Simulation summary

With DFT (r2SCAN), we obtain for the Ni-Al compound Ni₂Al (Pnma, orthorhombic) a zz component of the Al electric-field-gradient tensor in its principal axis system of 1.05 ×10²¹ V/m², a η_Q(Al) of 0.22, an Al quadrupolar coupling magnitude of 3.73 MHz and a highest ν_NQR(Al) of 1.11 MHz.

Calculations on Y2O2(O2) (C2/m) with DFT (r2SCAN) yield a zz component of the Y electric-field-gradient tensor in its principal axis system of 1.68 ×10²¹ V/m² and a η_Q(Y) of 0.30.

Calculations on CdZnSeS (P3m1) with DFT (r2SCAN) yield a zz component of the Cd electric-field-gradient tensor in its principal axis system of -2.27 ×10²¹ V/m², a η_Q(Cd) of 0.00, a zz component of the Zn electric-field-gradient tensor in its principal axis system of -0.176 ×10²¹ V/m², a η_Q(Zn) of 0.00, a Zn quadrupolar coupling magnitude of 0.518 MHz and a highest ν_NQR(Zn) of 0.155 MHz.

With r2SCAN+rVV10, we obtain for KCeCuTe₃ (potassium cerium copper telluride) (Cmcm, orthorhombic) a zz component of the K electric-field-gradient tensor in its principal axis system of 0.32 ×10²¹ V/m², a η_Q(K) of 0.21, a K quadrupolar coupling magnitude of 0.470 MHz, a highest ν_NQR(K) of 0.236 MHz, a zz component of the Cu electric-field-gradient tensor in its principal axis system of -0.22 ×10²¹ V/m² and a η_Q(Cu) of 0.58.

Calculations on YIr₂PdB (yttrium iridium palladium boride) (P4/mmm, tetragonal) with DFT (r2SCAN) yield a zz component of the Y electric-field-gradient tensor in its principal axis system of -4.09 ×10²¹ V/m², a η_Q(Y) of 0.00, a zz component of the Pd electric-field-gradient tensor in its principal axis system of -4.01 ×10²¹ V/m², a η_Q(Pd) of 0.00, a Pd quadrupolar coupling magnitude of 64.0 MHz and a highest ν_NQR(Pd) of 19.2 MHz.

Calculations on the Ba-Zn-Ga compound Ba₄Zn₃Ga (Pmm2, orthorhombic) with DFT (r2SCAN) yield a zz component of the Ga electric-field-gradient tensor in its principal axis system of 5.47 ×10²¹ V/m², a η_Q(Ga) of 0.76, a Ga quadrupolar coupling magnitude of 22.6 MHz and a highest ν_NQR(Ga) of 12.3 MHz.

Calculations on Ca2MnH6 (Fm-3m) with DFT (r2SCAN) yield a zz component of the Ca electric-field-gradient tensor in its principal axis system of 0.83 ×10²¹ V/m², a η_Q(Ca) of 0.00, a Ca quadrupolar coupling magnitude of 0.814 MHz, a highest ν_NQR(Ca) of 0.175 MHz, a zz component of the Mn electric-field-gradient tensor in its principal axis system of -11.5 ×10²¹ V/m² and a η_Q(Mn) of 0.00.

Calculations on the Ca-Mn-Ni compound Ca₂Mn₂Ni₁₅ (R3̄m, rhombohedral) with DFT (r2SCAN) yield a zz component of the Ca electric-field-gradient tensor in its principal axis system of 1.76 ×10²¹ V/m², a η_Q(Ca) of 0.00, a Ca quadrupolar coupling magnitude of 1.73 MHz, a highest ν_NQR(Ca) of 0.371 MHz, a zz component of the Mn electric-field-gradient tensor in its principal axis system of 4.37 ×10²¹ V/m² and a η_Q(Mn) of 0.00.